According to DFT (r2SCAN), a Cd substitutional on Zr in antiferroelectric lead(II) zirconate (remark: this charge state isn't settled) has a Bader charge of the Cd atom in charge state 0 of 1.32 e and a Bader charge of the Cd atom in charge state -2 of 1.31 e.